DFT results

## Si dangling bond (backed by two O and one Si) with added OH near the interface of SiO2 on Si(111), 1.4 Å into the a-SiO2 from interface 1
HISS results
remark: one site in one model; the site was built around H, so may be tight; a lower structure may be missing; not checked against measurements
OH-radical binding energy (bound if >0), q = 0 before and after binding: 5.79 eV
OH binding energy (positive = bound), free-radical reference, Fermi level at the top of the Si valence band: 4.99 eV
energy to remove the bound OH as a free radical, with EF at mid-gap of Si: 5.70 eV
energy released on binding a free OH radical, Fermi level at the conduction band minimum of Si: 5.79 eV

## a Si dangling bond (backed by two C and one N) with added OH near the interface of nitrided SiO2 on 4H-SiC(11-20), 0.7 Å into the 4H-SiC from interface 1
HISS results
remark: one site in one model; the site was built around H, so may be tight; a lower structure may be missing; its depth differs with its charge; not checked against measurements
OH-radical binding energy (bound if >0), q = 0 before and after binding: 5.62 eV
binding energy (positive if bound) relative to a free OH radical (Fermi level at the VBM of 4H-SiC): 3.98 eV
binding energy (positive if bound) relative to a free OH radical (Fermi level at mid-gap of 4H-SiC): 5.62 eV
binding energy (positive if bound) relative to a free OH radical (Fermi level at the CBM of 4H-SiC): 5.16 eV